{"formula": "SnGeO3", "sg": "R-3", "xc": "r2SCAN+rVV10", "shortest Ge–O bond length [Å]": 1.89, "shortest Sn–O bond length [Å]": 2.13}
{"formula": "Mo5Rh4Pd", "sg": "P4/mmm, no. 123", "xc": "r2SCAN", "Mo–Mo nearest-neighbor distance [Å]": 2.72, "shortest Mo–Rh bond length [Å]": 2.72, "Pd–Pd nearest-neighbor distance [Å]": 2.72, "Rh–Rh nearest-neighbor distance [Å]": 2.72}
{"formula": "Na3Cr2ZrTe6", "sg": "C2/m, no. 12", "xc": "r2SCAN+rVV10", "shortest Cr–Te bond length [Å]": 2.82, "shortest Zr–Te bond length [Å]": 2.91, "shortest Na–Te bond length [Å]": 3.13}
{"formula": "VAs", "sg": "Cmcm, no. 63", "xc": "r2SCAN", "shortest V–As bond length [Å]": 2.44}
{"formula": "WPt6Ga", "sg": "P4/mmm, no. 123", "xc": "r2SCAN", "Pt–Pt nearest-neighbor distance [Å]": 2.75, "shortest W–Pt bond length [Å]": 2.75, "shortest Pt–Ga bond length [Å]": 2.77}
{"formula": "Ca2RhO3", "sg": "Immm, no. 71", "xc": "r2SCAN", "shortest Rh–O bond length [Å]": 1.90, "shortest Ca–O bond length [Å]": 2.27}
{"formula": "Li3SbO4", "sg": "P2/c, no. 13", "xc": "r2SCAN", "shortest Sb–O bond length [Å]": 1.93, "shortest Li–O bond length [Å]": 2.03}
{"formula": "Y2Ir5InGa2", "sg": "P4/mbm, no. 127", "xc": "r2SCAN", "shortest Ir–Ga bond length [Å]": 2.49, "shortest Y–Ga bond length [Å]": 2.77, "shortest Ir–In bond length [Å]": 2.81}
{"formula": "La4InTe2Se", "sg": "P2/m, no. 10", "xc": "r2SCAN+rVV10", "shortest La–Se bond length [Å]": 3.12, "shortest La–In bond length [Å]": 3.16, "shortest La–Te bond length [Å]": 3.23}
{"formula": "CsPdPuCl6", "sg": "P312, no. 149", "xc": "r2SCAN+U", "shortest Pd–Cl bond length [Å]": 2.55, "shortest Pu–Cl bond length [Å]": 2.73, "shortest Cs–Cl bond length [Å]": 3.49}
{"formula": "FrKTe2", "sg": "P-62m, no. 189", "xc": "r2SCAN+rVV10", "Te–Te nearest-neighbor distance [Å]": 2.77, "shortest K–Te bond length [Å]": 3.68, "shortest Fr–Te bond length [Å]": 3.82}
{"formula": "C14H12CuN2O10", "sg": "P-1, no. 2", "xc": "r2SCAN+rVV10", "shortest H–O bond length [Å]": 0.98, "shortest H–C bond length [Å]": 1.08, "shortest C–O bond length [Å]": 1.22, "shortest N–C bond length [Å]": 1.33, "C–C nearest-neighbor distance [Å]": 1.38, "shortest Cu–O bond length [Å]": 1.95}